Calculated properties

HSE06@PBE predicts that Ga1 In1 Se2 (P3m1) (+3% [11-20] uniaxial strain, lateral dimensions fixed) has a calculated minimum vertical band gap of 0.701 eV.
PBE predicts that Au2 Co1 Cu1 Pd2 (Pm) (-1% biaxial strain parallel to (001)) (remark: doubtful) has a DOS within ~0.2 eV of EF of 0.862 states/eV per atom.
PBEsol predicts that a 2D form of Al1 Ga1 In4 S6 (at the lattice parameters of In4AlGaSe6) (remark: doubtful) has an E_vac − E_CBM of 4.83 eV.
PBEsol+D3(BJ) gives As1 P1 Pb1 Zn1 (P3m1) a volume per atom of 23.8 Å³ per atom.